Simulation summary

Formula, Symmetry, Case, Functional, Atomic volume [Å^3/atom]
rhombohedral AlGaO3, #148, under biaxial strain of -1.5% in the (0001) plane, MACE-MPA-0 (machine-learned potential), 9
rhombohedral ZnCdSe2, #160, -, r2SCAN, 26
trigonal GaInN2, #156, -, PET-OMAD-S (machine-learned potential), 13
trigonal NbTaS4, #164, uniaxially strained by -1.2% along [1-100], PBE+D3(BJ), 18